Calculated properties

| Compound | Symmetry | System | Functional | Remark | Result |
|---|---|---|---|---|---|
| zircon-type ZrSiO₄ | - | Hᵢ, charge 0, spin 1/2, about C1 symmetry, nucleus: Si with 4 O at 1.60 to 1.69 Å, 3.87 Å from the atom with the most spin | r²SCAN on HSE06 geometries | this charge is never the stable one; the isotropic part lacks core polarization | isotropic hyperfine interaction with the ²⁹Si nucleus -6.87 MHz; ²⁹Si anisotropic HFCC A_aniso (A∥ = A_iso + 2A_aniso) -0.38 MHz |
| amorphous In-Zn oxide (In:Zn = 2:1) | - | O atom (bonded to 3 In and 1 Zn; 3.30 Å from the defect) at an O vacancy holding one H (charge -1; as H on metal; the missing O was bonded to 3 In; nearest metals In at 1.8 Å, In at 2.1 Å, In at 2.7 Å, In at 3.5 Å and In at 3.6 Å) | DFT (r2SCAN) | such values missed their lab check; a learned potential made the glass; it may ionize in a larger cell; metals trap two of the electrons, and in HSE06 such forms are almost never as stable as charge +1 | oxygen-17 quadrupolar coupling C_Q 1.84 MHz; quadrupolar asymmetry parameter η_Q 0.87 |
| hexagonal GaN | - | Li_{Ga}–Sc_{Ga} complex, charge 0, spin 1, about Cs symmetry, nucleus: Sc with 4 N at 2.02 to 2.11 Å, part of the defect, 4.61 Å from the atom with the most spin | PBEsol on HSE06 geometries | not checked against measurements; the sign means little, as η is near 1 | ⁴⁵Sc quadrupolar coupling constant C_Q -10.2 MHz |
| h-BN | P6₃/mmc | Be_{B}–N_{B} complex, at the measured lattice, charge 0, spin 1/2, about Cs symmetry, nucleus: N with 3 N at 1.34 to 1.40 Å, part of the defect and with the most spin | hybrid DFT (HSE06) | - | a_iso(¹⁴N) 36.7 MHz; ¹⁴N anisotropic hyperfine constant b (A∥ = a + 2b) 31.4 MHz; e²Qq/h (¹⁴N) -5.76 MHz; electric field gradient asymmetry parameter 0.19; local spin population from Voronoi analysis 0.452 electrons; local s-channel spin population (PAW-sphere projection) 0.019 electrons |
| β-Si3N4(0001) with 6.0 NH2 and 6.0 NH per nm² | - | band of the antisymmetric Mo-Cl stretch of Cl bonded to Mo (one mode per cell) at the reacting site after the step N-MoCl4* + NH3 → N-MoCl3(NH2)* + HCl (earlier: MoCl5 binds at N-H and loses Cl as HCl; one surface proton had also moved), 1.5 nm² cell | r²SCAN+rVV10 | the product may have lower forms; less sure, as it couples to atoms that were held | relative weight of the specified vibration in the band 73 % |
| borosilicate glass with an atomic ratio B:Si = 4:15 (modeled as Si₃₀B₈O₇₂) | - | one NH3 molecule, at one cell's bottleneck, in a ring of 7 Si and 7 O atoms, centred 1.27 Å from the nearest atom of the undisturbed glass, closest contact H to O 1.86 Å | transition-state theory on r²SCAN+rVV10 | not checked against measurements; the glass is a bond-switching model; may hold only below about 10^-2 Pa; a lower path may be missing; uncertain by an order of magnitude or more; a real film may be far more permeable | log₁₀[P/(mol m⁻¹ s⁻¹ Pa⁻¹)] (that cell, dilute gas, 25 °C) -28.6 |
| BaF₂ | Fm3̄m | fluorite-type structure, in tension along [100], other stresses relaxed | DFT (r2SCAN) | past the first instability in r2SCAN | transverse strain perpendicular to the loading direction and to [010] at 17.5% tensile strain -4.7 %; transverse strain perpendicular to the loading direction and to [010] at 20% tensile strain -5.1 %; transverse strain perpendicular to the loading direction and to [010] at 22.5% tensile strain -5.5 %; transverse strain perpendicular to the loading direction and to [010] at 25% tensile strain -5.7 %; transverse strain perpendicular to the loading direction and to [010] at 27.5% tensile strain -5.8 %; transverse strain perpendicular to the loading direction and to [010] at 30% tensile strain -6.0 % |
| wurtzite AlN | P63mc | Zr on Al's site next to a vacancy of N, charge +1, spin 1/2, about Cs symmetry, nucleus: Al with 3 N at 1.86 to 1.90 Å, 3.04 Å from the atom with the most spin, mean of 2 alike | DD-PBE0 on HSE06 geometries | the isotropic part lacks core polarization | ²⁷Al isotropic hyperfine coupling constant 11.6 MHz; axial part b of the aluminum-27 hyperfine interaction (A∥ = A_iso + 2b) 3.85 MHz |
| gas-phase reaction CaMe2 → CaMe + Me | - | - | a collision-limit estimate on ωB97M(2)//PBE0-D3(BJ) | not checked against measurements | log10 of an upper bound on the high-pressure rate constant in s⁻¹ at 200 °C -6.5; log10 of an upper bound on the high-pressure rate constant in s⁻¹ at 300 °C -2.6; log10 of an upper bound on the high-pressure rate constant in s⁻¹ at 400 °C 0.2 |
| transition state for the protolysis reaction HfI₄ + (CH₃)₂NNH₂ → Hf(CH₃N(CH₃)NH)I3 + HI in the gas phase | - | singlet path, step 2 of 2 | ωB97X-D3(BJ) | - | d(H–I) for the bond formed by the reaction 1.78 Å; MBO(H–I) for the bond formed during the reaction 0.76 |
| Ce-substituted In₂O₃ (Ia-3, 3.12% of In atoms replaced, dopant density 9.5×10²⁰ cm⁻³) | - | periodic array of neutral dopants, site beside 6 O, at the undoped r2SCAN lattice, site symmetry 2, no spin-orbit coupling | TASK on r²SCAN geometries | not checked against measurements; another form is close in energy, and other methods may prefer it; dopant states pin the Fermi level, so the carrier count is an estimate | total magnetization per dopant atom 0.58 Bohr magnetons; spin magnetic moment at the Ce site 0.58 Bohr magnetons; magnetic moment on the atoms neighboring Ce -0.05 Bohr magnetons |
| Al-site In near the a-Al₂O₃/a-InGa₃Zn₂O₈ interface | - | 4.8 Å into the amorphous Al2O3 from interface 2, at a site bonded to 5 O | HISS | one site in one model; shallow levels aren't counted | stable charge state q for any E_F in the a-InGa₃Zn₂O₈ gap 0.00 e |
| H-terminated Si₀.₅Ge₀.₅(100)-(2×1) (one H per dimer atom) after adsorption of 13.1 O atoms/nm² | - | 1.23 nm² cell | r²SCAN+rVV10 | a rebuilt layer, which a real surface needn't reach; one random arrangement of the alloy | ⟨q_Bader⟩ before modification, surface Si sites taking up 2 added O 0.34 e; ⟨q_Bader⟩ after modification, surface Si coordinated by 2 added O 2.03 e; pre-modification mean length of intact back-bonds to Ge and Si at surface Si sites that receive 2 added O 2.388 Å; mean bond distance ⟨r⟩ after surface treatment for the surviving backbonds to Ge and Si of a surface Si atom with 2 newly attached O 2.392 Å |
| α-cristobalite SiO₂(101) at a single-silanol coverage of 4.9 groups/nm² | - | etch step (*O)SiF3 + HF(g) + NH3(g) → *OH + NH3(g) + SiF4(g) (HF breaking the last Si-O back bond, with NH3 as the proton's relay), 1.63 nm² cell | HSE06-D3(BJ)//r²SCAN+rVV10 with a CCSD(T) cluster correction | r2SCAN+rVV10 missed its lab check on barriers; a barrierless path may exist; a higher saddle may lie on the way; a lower path may exist; a proton is already shared or passed in the adsorbed state; the saddle covers only a later part of the step | activation energy from the adsorbed state 0.72 eV; overall energy barrier (largest increase from any state to a subsequent one, including desorption) 1.73 eV |
| one additional F atom incorporated in an amorphous Ru₇₂B₂₈ matrix | - | in one cell, at the most stable site, with nearby atoms Ru 2.16, Ru 2.23, Ru 2.31, Ru 2.37, Ru 2.58 Å away | DFT (r2SCAN) | a most stable site has a host atom moved to another place, and a lower one may have been missed; a learned potential made the glass | ω_min of the three F vibrational modes in the frozen-host approximation 213 1/cm; frequency of the second-lowest of the three fluorine vibrational modes with the host held fixed 236 1/cm; wavenumber of the highest of three localised fluorine modes in a rigid host 302 1/cm |
| amorphous InZnO_x (In/Zn = 1/1) | - | Zn atom (bonded to 5 O and 1 H; to 5 O without the defect; 2.13 Å from the defect) at interstitial H (charge -1; as H on metal; nearest metals Zn at 1.7 Å, Zn at 1.7 Å, Zn at 2.1 Å, In at 3.4 Å and Zn at 3.5 Å) | HSE06 on r²SCAN geometries | such values missed their lab check; a learned potential made the glass; usually not the lowest form at this charge; includes a lasting rearrangement of the glass | nuclear quadrupole coupling constant C_Q of ⁶⁷Zn 27.7 MHz |
| GaAs | F4̄3m | Cr_Ga at the As core of the perfect 60° dislocation, Burgers vector 1/2⟨110⟩, line along ⟨110⟩, glide plane (111), core structure: glide set, with a 5/7 ring and a single period, one defect per 16.0 Å of line | DFT (r2SCAN) | - | shortest bond length of Cr at the dislocation core in the 0 charge state 2.41 Å; Loewdin partial charge of the chromium atom at the dislocation core, for overall defect charge 0 0.84 e; Hirshfeld-projected atomic moment of chromium at the dislocation core for defect charge 0 3.20 Bohr magnetons; distance of the lowest-energy site from the dislocation core centre, charge state 0 2.1 Å; Voronoi excess volume, before segregation, of its most favourable core site at charge 0 -1.8 % |
| diamond cubic Si | Fd-3m | Pt on Si's site next to interstitial F, net spin 1 μB at charge 0 and 0 μB at charge -1, in a metastable form at charge 0 | DFT (r2SCAN) | such energies were too low in their lab check | vertical transition energy for radiative electron capture, initial charge state 0 0.31 eV; E_opt (vertical), electron photoionization to the conduction band from charge -1 0.52 eV; photon energy of vertical emission on hole capture at charge -1, if radiative 0.25 eV; vertical photoionization energy for hole emission from charge state 0 0.46 eV |
| bare Pd(111) | - | O atom (in C5O5W; bonded to C; O-C 1.16 Å; one of 4 alike) of reacted W(CO)6 (split into C5O5W (on Pd) and CO (on Pd)), coverage 0.95 per nm² | r²SCAN ΔSCF on r²SCAN+rVV10 geometries | its lab check passed, but had no case like this; other products may be lower | E_B(O 1s) (E_F = 0, calibrated to one experimental line) 531.20 eV |
| monolayer ZrOF₂ (NbOI₂ type) | - | lowest form kept from a search in a 1×2 cell, on the polar form's lattice, space group Pmma | r²SCAN+rVV10 | not checked against measurements; it has no polar well; only roughly relaxed, and may have returned to the polar or another known form | E − E_polar -165.00 meV per 8-atom cell; magnitude of the vacuum-level offset between its two sides 0.00 V; distance between the top and bottom atomic planes 3.57 Å |
| amorphous In-Ga-Zn oxide (In:Ga:Zn = 2:1:1) | - | H atom (neighbours Zn at 1.68 Å (which has 3 O), Zn at 1.77 Å (3 O), In at 2.44 Å (4 O); nearest O at 2.59 and 2.69 Å) at an O vacancy with one H 2.0 Å away (charge 0; as H on metal; the missing O was bonded to 1 In, 1 Ga and 1 Zn; the metals nearest to the vacant site are Ga at 1.7 Å, In at 2.3 Å, Zn at 2.6 Å, Zn at 2.9 Å and Ga at 3.4 Å) | HSE06 on r²SCAN geometries | a learned potential made the glass; this form is never the stable one in HSE06 | l = 0 component of the spin population in the atom's PAW augmentation sphere 0.021 electrons |
| Zn-substituted AlP (F-43m, 3.12% Zn occupancy on the Al site, 7.6×10²⁰ cm⁻³) | - | periodic array of neutral dopants, at the undoped r2SCAN lattice, no spin-orbit coupling | LAK on r²SCAN geometries | not checked against measurements | energy of the VBM above the Fermi level for the undoped host at the same hole concentration, assuming rigid bands 0.129 eV; electronic density of states at E_F from the undoped band structure, held rigid with the same number of valence band holes 8.6e+21 per eV per cm³ |
| the reaction CH3CH2OH* → CH3CH2O* + H* on Mo(110) precovered with 10.7 O per nm² | - | 1.12 nm² cell | harmonic transition-state theory on RPBE//rev-vdW-DF2 | the layer has a lower arrangement that the search missed; any barrier to entering the layer is left out | log10(reaction probability per collision from the gas) at 300 °C, site blocking by the layer ignored -8.5 |
| clean NiAl(110) | - | ordered monolayer of the alkyne C10H18 (R-C≡CH → RCC* + ½ H2, R = octyl), 3.46 molecules per nm², 2 per cell | rev-vdW-DF2 | this kind of calculation missed its lab check; such tilts were far too large | mean tilt angle θ of the tails relative to the surface normal 54 deg |
| O vacancy in the near-interface region of amorphous Al₂O₃ on a single MoS₂ layer | - | 2.8 Å into the amorphous Al2O3 from interface 2, at a site bonded to 3 Al | HSE06+D3(BJ) | one site in one model; one charge is only metastable; a nearby site is lower; a lower state of another sort isn't counted; includes a wider rearrangement of the stack; a lower structure may be missing; this method missed its lab check; includes rebonding | vertical transition level ε_v(+1 → +2) above the monolayer MoS₂ valence band maximum 0.59 eV; structural relaxation energy after vertical charging, q = +1 to q = +2 1.84 eV; ΔQ (+2/+1) 17.0 amu^½ Å |
| 2H-MoSe₂:Re (P63/mmc, [Re] = 6.7×10²⁰ cm⁻³, 4.17% of Mo sites) | - | bulk layered crystal, periodic array of neutral dopants, at the undoped r2SCAN+rVV10 lattice, no spin-orbit coupling | TASK on r²SCAN+rVV10 geometries | the same calculation in HSE06 missed its lab check | cc component of the optical mass tensor for undoped host bands rigidly filled to the same electron density 1.23 mₑ; optical effective mass perpendicular to the c axis (undoped host, rigid bands, same electron concentration) 0.633 mₑ |
| HfZrO4 | Pc | Ag on Hf's site, net spin 1 μB at charge 0 and 0 μB at charge -1 | hybrid DFT (HSE06) | such values missed their lab check | PL band width W(0 K) for electron capture by the 0 state 0.64 eV |
| amorphous In-Zn oxide (In:Zn = 1:3) | - | Zn atom (bonded to 4 O; 3.72 Å from the defect) at an O vacancy holding one H (charge -1; as H on metal; the missing O was bonded to 2 In and 1 Zn; nearest metals Zn at 1.9 Å, In at 2.1 Å, In at 2.2 Å, Zn at 2.6 Å and Zn at 2.9 Å) | DFT (r2SCAN) | not checked against measurements; a learned potential made the glass; it may ionize in a larger cell; metals trap two of the electrons, and in HSE06 such forms are almost never as stable as charge +1; without the cell's charged background, about 0.2 eV higher per unit of positive charge; with the core hole its sign may differ | Zn 1s BE shift (initial state only) vs. mean Zn BE of the defect-free film 0.22 eV; initial-state zinc 1s core-electron binding energy minus that of the same atom without the defect -0.08 eV |
| surface reaction CH₃CH₂CH₂* → CH₃CHCH₂* + H* over η2-CuAl(001) (Al/Cu termination, b < c < a setting) | - | - | rev-vdW-DF2 | this method missed its lab check | activation energy from the adsorbed reactant 1.13 eV |
| Al₃Sc | Pm3̄m | vacancy-assisted Sb migration, on Al's site, paired with a vacancy of Al | optB86b-vdW on r²SCAN geometries | not checked against measurements | solute–vacancy binding enthalpy at 0 K (positive when the pair is bound) 0.47 eV |
| Si₃H₈* + Cl* → SiH₃SiH₂SiH₂* + HCl* step on the (111) surface of NiSi, Ni/Si-terminated and precovered with 6.9 Cl per nm² | - | 1.16 nm² cell | rev-vdW-DF2 | this method missed its lab check on clean surfaces' barriers; the surface itself rearranges | E_TS − E(separately adsorbed products) 0.90 eV |
| Mn3 cluster adsorbed on clean RuO₂(110) | - | lowest form found, unreacted with the surface | r²SCAN+rVV10 | this method missed its lab check; a much lower form may have been missed; rests on an intact structure that is metastable against reacting with the surface; the slab's magnetism may be an artefact; its magnetic state differs between methods | energy gain per atom on clustering of isolated adatoms (positive if clustering is favourable) -0.06 eV; binding energy per atom relative to free atoms (positive = bound) 3.85 eV |